Computed values

(101)-oriented alpha-cristobalite SiO2 with 4.9 Q3 Si-OH surface sites per nm², band of the Si-O stretch of OH bonded to Si (mixed with the motion of the slab's own bonds; bend of OH bonded to Si; the lower in wavenumber of 2 such; 2 modes per cell) at the reacting site after the step O-Hf(C5H5)2Cl* + H2O → O-Hf(C5H5)2(OH)* + HCl (earlier: HfCp2Cl2 binds at O-H and loses Cl as HCl), slab model with a cell area of 1.6 nm²
functional: r2SCAN+rVV10
remark: such values missed their lab check in r2SCAN+rVV10; the product may have lower forms
mean harmonic wavenumber weighted by IR intensity: 907 cm^-1